[r2SCAN] Bi2Ti4O11 [C2/m], (110) surface, ending in Bi over O: E_surf = 0.70 J/m²
[r2SCAN+rVV10] trigonal CaLa₂Se₃ (101̄0) [P3̄m1, no. 164], terminated by half a layer of CaSe over LaSe: E_surf = 1.14 J/m²
[r2SCAN+U] SrV(PO4)2 [C2/m], (101) surface, ending in 2 O over 2 O and P: E_surf = 0.72 J/m²
[r2SCAN] Ca4IrGa [C2/c], (010) surface, ending in 2 Ca over Ga: E_surf = 0.58 J/m²
[r2SCAN] Heusler AlMnPd₂ (100), terminated by half a layer of MnAl over 2 Pd: E_surf = 1.85 J/m²
[r2SCAN+rVV10] C16H20Cl2FeMnN6O2 [P-1], (01-2) surface, ending in HN over half a plane of H, CH and C3H: E_surf = 0.24 J/m²
[r2SCAN+rVV10] La5RuTe2 [Pbam], (100) surface, ending in La over La and Te: E_surf = 0.79 J/m²
[r2SCAN] tetragonal Ag₂F₆Pd (101) [P4₂/mnm, no. 136], terminated by AgF over F: E_surf = 0.33 J/m²